NiH<sub>3</sub>IO<sub>6</sub>·6H<sub>2</sub>O [Pc, #7] by r2SCAN+rVV10 -> field gradient Vzz (Ni) 1.69 ×10²¹ V/m², field gradient's asymmetry (Ni) 0.93, quadrupole coupling size (Ni) 6.61 MHz, highest NQR line (Ni) 3.75 MHz, field gradient Vzz (I) 17.0 ×10²¹ V/m², field gradient's asymmetry (I) 0.71
RhIn<sub>3</sub> [P4<sub>2</sub>/mnm, #136] by r2SCAN -> field gradient Vzz (Rh) 2.00 ×10²¹ V/m², field gradient's asymmetry (Rh) 0.20
Ni<sub>3</sub>PdPt [C2/m, #12] by r2SCAN -> field gradient Vzz (Pd) 1.10 ×10²¹ V/m², field gradient's asymmetry (Pd) 0.89, quadrupole coupling size (Pd) 17.5 MHz, highest NQR line (Pd) 4.71 MHz
RbSrInTe<sub>3</sub> [Cmcm, #63] by r2SCAN+rVV10 -> field gradient Vzz (Rb) 1.24 ×10²¹ V/m², field gradient's asymmetry (Rb) 0.15, quadrupole coupling size (Rb) 3.99 MHz, highest NQR line (Rb) 2.00 MHz, field gradient Vzz (Sr) 2.87 ×10²¹ V/m², field gradient's asymmetry (Sr) 0.30
CsHgI<sub>3</sub> [C2/m, #12] by r2SCAN+rVV10 -> field gradient Vzz (Cs) 4.14 ×10²¹ V/m², field gradient's asymmetry (Cs) 0.55, quadrupole coupling size (Cs) 0.343 MHz, highest NQR line (Cs) 0.071 MHz
FeCrTe4 [P2/m] by r2SCAN+rVV10 -> field gradient Vzz (Fe) 12.4 ×10²¹ V/m², field gradient's asymmetry (Fe) 0.08, field gradient Vzz (Cr) 0.64 ×10²¹ V/m², field gradient's asymmetry (Cr) 0.80, quadrupole coupling size (Cr) 2.32 MHz, highest NQR line (Cr) 1.28 MHz
CaMg<sub>3</sub>O<sub>4</sub> [Cmmm, #65] by r2SCAN -> field gradient Vzz (Ca) 1.41 ×10²¹ V/m², field gradient's asymmetry (Ca) 0.84, quadrupole coupling size (Ca) 1.39 MHz, highest NQR line (Ca) 0.276 MHz
Rh<sub>3</sub>PtGa<sub>2</sub> [P2/m, #10] by r2SCAN -> field gradient Vzz (Ga) -3.51 ×10²¹ V/m², field gradient's asymmetry (Ga) 0.37, quadrupole coupling size (Ga) 14.5 MHz, highest NQR line (Ga) 7.42 MHz
Cs2NaRuF6 [Fm-3m] by r2SCAN -> field gradient Vzz (F) 12.4 ×10²¹ V/m², field gradient's asymmetry (F) 0.00
LaCu<sub>4</sub>Sb<sub>3</sub> [P4/mmm, #123] by r2SCAN -> field gradient Vzz (Cu) -1.44 ×10²¹ V/m², field gradient's asymmetry (Cu) 0.79, quadrupole coupling size (Cu) 7.64 MHz, highest NQR line (Cu) 4.20 MHz
Y<sub>2</sub>Zn<sub>3</sub>Ge<sub>4</sub> [Cmce, #64] by r2SCAN -> field gradient Vzz (Y) 0.96 ×10²¹ V/m², field gradient's asymmetry (Y) 0.23
LaZrP<sub>2</sub> [R-3m, #166] by r2SCAN -> field gradient Vzz (La) -1.27 ×10²¹ V/m², field gradient's asymmetry (La) 0.00, quadrupole coupling size (La) 6.34 MHz, highest NQR line (La) 1.36 MHz, field gradient Vzz (Zr) -1.78 ×10²¹ V/m², field gradient's asymmetry (Zr) 0.00
Th<sub>11</sub>Ru<sub>12</sub>C<sub>18</sub> [I-43m, #217] by r2SCAN -> field gradient Vzz (Ru) -4.84 ×10²¹ V/m², field gradient's asymmetry (Ru) 0.39, quadrupole coupling size (Ru) 53.8 MHz, highest NQR line (Ru) 15.7 MHz
ZrZn3 [P63/mmc] by r2SCAN -> field gradient Vzz (Zr) 4.73 ×10²¹ V/m², field gradient's asymmetry (Zr) 0.00, quadrupole coupling size (Zr) 20.1 MHz, highest NQR line (Zr) 6.04 MHz, field gradient Vzz (Zn) 4.46 ×10²¹ V/m², field gradient's asymmetry (Zn) 0.68
Be2MnCl6 [C2/c] by r2SCAN+U -> field gradient Vzz (Be) 0.085 ×10²¹ V/m², field gradient's asymmetry (Be) 0.85, quadrupole coupling size (Be) 0.109 MHz, highest NQR line (Be) 0.060 MHz, field gradient Vzz (Mn) -1.85 ×10²¹ V/m², field gradient's asymmetry (Mn) 0.81
KTl<sub>2</sub>MoCl<sub>6</sub> [R-3m, #166] by r2SCAN+U+rVV10 -> field gradient Vzz (K) -1.78 ×10²¹ V/m², field gradient's asymmetry (K) 0.00, quadrupole coupling size (K) 2.59 MHz, highest NQR line (K) 1.30 MHz